Al(CH3CH(CH2)CH3)(iPr-amd) adsorbed on Al/Cu-terminated η2-CuAl(001) (axes b < c < a), iPr-amd: N,N'-diisopropylacetamidinate by optB88-vdW//rev-vdW-DF2 (remark: the same calculation in rev-vdW-DF2 missed its lab check) → formation energy w.r.t. Al(s) + CH4(g) + NH3(g) + H2(g) 5.83 eV
uncovered (110) face of tantalum, Cl atom (in Cl3Hf; bonded to Hf, and to 3 Ta of the surface; one of 2 alike) of the adsorbed product of the step HfCl4 → HfCl3* + Cl*, surface coverage 0.81 nm⁻² by PBEsol ΔSCF on r2SCAN+rVV10 geometries (remark: its lab check passed, but had no case like this; the product may have lower forms) → Cl 2p3/2 BE (vs. EF, one-point calibration to experiment) 200.28 eV
non-crystalline Ga-Zn oxide of metal composition Ga:Zn = 2:1, H atom (neighbours Ga at 1.60 Å (which has 3 O), Zn at 1.97 Å (3 O); nearest O at 2.71 and 2.74 Å) at an O vacancy holding two H (charge 0; as two H on metals; the missing O was bonded to 2 Ga and 1 Zn; nearest metals Ga at 2.0 Å, Zn at 2.0 Å, Ga at 2.3 Å, Ga at 3.2 Å and Ga at 3.2 Å) by LAK on r2SCAN geometries (remark: such values missed their lab check, which had only other elements; a learned potential made the glass) → ²H QCC (C_Q) 0.085 MHz, EFG asymmetry parameter η 0.07
GaN, B_Ga-Ga_i pair, charge 0, spin 1/2, about Cs symmetry, nucleus: N with 1 B at 1.32 Å and 2 Ga at 1.88 Å, with the most spin by HSE06 → ¹⁴N principal hyperfine coupling constant (smallest in magnitude) -2.19 MHz, intermediate-magnitude principal value of the ¹⁴N hyperfine tensor -2.45 MHz, ¹⁴N HFC tensor principal value of greatest magnitude 50.2 MHz, core-polarization contribution to the ¹⁴N isotropic hyperfine coupling constant -17.6 MHz